Simulation summary

When orthorhombic Y4CoNi2Ga (space group Pmm2) is calculated with WC (remark: doubtful: it includes the strain energy of another functional's geometry), the energy relative to the composition-weighted average of Y4Co3Ga and Y4Ni3Ga in their Pmm2 forms is 5.771 meV/atom.